Computed values

At the r²SCAN level, a Zn atom (bonded to 4 O; 2.95 Å from the defect) at interstitial H (charge -1; as a hydroxyl; nearest metals Zn at 2.5 Å, Ga at 2.5 Å, In at 2.8 Å, Zn at 2.8 Å and In at 3.0 Å) in amorphous mixed oxide of indium, gallium and zinc in the atomic proportions 2:2:1 (remark: such values missed their lab check; a learned potential made the glass; metals trap two of the electrons, and in HSE06 such forms are almost never as stable as charge +1) shows a ⁶⁷Zn quadrupole coupling constant (C_Q) of 13.0 MHz and an asymmetry parameter η of the electric field gradient tensor of 0.16. At the LAK on r2SCAN geometries level, a Zn atom (bonded to 4 O at 1.90 to 2.01 Å) in low-density a-InGaZnO4 (ρ = 4.75 g/cm³) (quenched, defect-free, sample ID 8) (remark: such values missed their lab check; a learned potential made the glass) shows a ⁶⁷Zn quadrupole coupling constant (C_Q) of -13.0 MHz. At the LAK on r2SCAN geometries level, a Zn atom (bonded to 4 O; 3.83 Å from the defect) at an O vacancy holding two H (charge 0; as two H on metals; the missing O was bonded to 4 Zn; nearest metals Zn at 1.9 Å, Zn at 2.0 Å, Zn at 2.1 Å, Zn at 2.1 Å and Zn at 3.7 Å) in amorphous mixed oxide of indium, gallium and zinc in the atomic proportions 1:1:4 (remark: such values missed their lab check; a learned potential made the glass; includes a lasting rearrangement of the glass) shows a ⁶⁷Zn quadrupole coupling constant (C_Q) of 21.6 MHz. At the LAK on r2SCAN geometries level, a Zn atom (bonded to 4 O; 2.55 Å from the defect) at an O vacancy holding two H (charge +2; as one H on metal and a hydroxyl; the missing O was bonded to 2 Ga and 1 Zn; nearest metals Ga at 1.4 Å, Zn at 1.9 Å, Ga at 2.3 Å, Zn at 3.6 Å and Zn at 3.6 Å) in a-GaZnO (Ga:Zn = 1:5) (remark: such values missed their lab check; a learned potential made the glass; includes a lasting rearrangement of the glass) shows a ⁶⁷Zn quadrupole coupling constant (C_Q) of 23.4 MHz. According to HSE06 on r2SCAN geometries, a Zn atom (bonded to 4 O; 3.18 Å from the defect) at interstitial H (charge -1; as a hydroxyl; nearest metals Zn at 2.4 Å, In at 2.5 Å, Zn at 2.6 Å, In at 2.6 Å and Zn at 2.8 Å) in a-InZnO (In:Zn = 1:3) (remark: such values missed their lab check; a learned potential made the glass; metals trap two of the electrons, and in HSE06 such forms are almost never as stable as charge +1; includes a lasting rearrangement of the glass) has a ⁶⁷Zn quadrupole coupling constant (C_Q) of 10.3 MHz. At the r²SCAN level, a Zn atom (bonded to 4 O; 3.69 Å from the defect) at an O vacancy holding one H (charge -1; as H on metal; the missing O was bonded to 2 In and 1 Zn; nearest metals In at 1.6 Å, In at 1.8 Å, Zn at 2.3 Å, In at 3.2 Å and In at 3.3 Å) in a-InZnO (In:Zn = 1:1) (remark: such values missed their lab check; a learned potential made the glass; the structure isn't a minimum in HSE06; it may ionize in a larger cell; metals trap two of the electrons, and in HSE06 such forms are almost never as stable as charge +1) shows a ⁶⁷Zn quadrupole coupling constant (C_Q) of -20.2 MHz and an asymmetry parameter η of the electric field gradient tensor of 0.66. At the HSE06 on r2SCAN geometries level, a Zn atom (bonded to 4 O; 3.47 Å from the defect) at an O vacancy (charge 0; the missing O was bonded to 2 In and 2 Zn; nearest metals Zn at 1.7 Å, In at 1.8 Å, In at 2.5 Å, Zn at 2.6 Å and Zn at 3.5 Å) in amorphous mixed oxide of indium, gallium and zinc in the atomic proportions 1:1:2 (remark: such values missed their lab check; a learned potential made the glass) shows a ⁶⁷Zn quadrupole coupling constant (C_Q) of 29.0 MHz. At the HSE06 on r2SCAN geometries level, a Zn atom (bonded to 4 O; 3.91 Å from the defect) at an O vacancy (charge 0; the missing O was bonded to 1 In and 3 Zn; nearest metals Zn at 1.5 Å, Zn at 1.6 Å, In at 2.0 Å, Zn at 3.1 Å and Ga at 3.6 Å) in amorphous In-Ga-Zn oxide (In:Ga:Zn = 2:1:2) (remark: such values missed their lab check; a learned potential made the glass) shows a ⁶⁷Zn quadrupole coupling constant (C_Q) of 19.5 MHz. According to HSE06 on r2SCAN geometries, a Zn atom (bonded to 4 O; 2.59 Å from the defect) at an O vacancy holding one H (charge -1; as H on metal; the missing O was bonded to 2 In and 2 Zn; nearest metals Zn at 1.8 Å, In at 2.0 Å, Zn at 2.3 Å, In at 2.7 Å and In at 3.7 Å) in amorphous mixed oxide of indium, gallium and zinc in the atomic proportions 5:1:6 (remark: such values missed their lab check; a learned potential made the glass; it may ionize in a larger cell; metals trap two of the electrons, and in HSE06 such forms are almost never as stable as charge +1) has a ⁶⁷Zn quadrupole coupling constant (C_Q) of 21.4 MHz. At the r2SCAN with semicore states level, a Zn atom (bonded to 4 O at 1.95 to 2.06 Å) in amorphous In-Ga-Zn oxide (In:Ga:Zn = 4:2:3) (defect-free, quenched sample 5) (remark: such values missed their lab check; a learned potential made the glass) shows a ⁶⁷Zn quadrupole coupling constant (C_Q) of -11.0 MHz. At the HSE06 on r2SCAN geometries level, a Zn atom (bonded to 4 O and 1 H; to 4 O without the defect; 1.87 Å from the defect) at interstitial H (charge -1; as H on metal; nearest metals In at 1.8 Å, Zn at 1.9 Å, In at 2.3 Å, Ga at 2.5 Å and Zn at 3.4 Å) in amorphous mixed oxide of indium, gallium and zinc in the atomic proportions 5:1:3 (remark: such values missed their lab check; a learned potential made the glass; usually not the lowest form at this charge; the sign means little, as η is near 1) shows a ⁶⁷Zn quadrupole coupling constant (C_Q) of -13.1 MHz. According to r²SCAN, a Zn atom (bonded to 4 O; 2.24 Å from the defect) at interstitial H (charge +1; as a hydroxyl; nearest metals Zn at 2.2 Å, Ga at 2.5 Å, Ga at 2.8 Å, Zn at 2.8 Å and In at 3.0 Å) in amorphous mixed oxide of indium, gallium and zinc in the atomic proportions 3:1:2 (remark: such values missed their lab check; a learned potential made the glass; the sign means little, as η is near 1) has a ⁶⁷Zn quadrupole coupling constant (C_Q) of 19.0 MHz and an asymmetry parameter η of the electric field gradient tensor of 0.99. At the LAK on r2SCAN geometries level, a Zn atom (bonded to 4 O at 1.94 to 2.05 Å) in amorphous mixed oxide of indium, gallium and zinc in the atomic proportions 2:3:1 (quenched, defect-free, sample ID 1) (remark: such values missed their lab check; a learned potential made the glass) shows a ⁶⁷Zn quadrupole coupling constant (C_Q) of 30.9 MHz.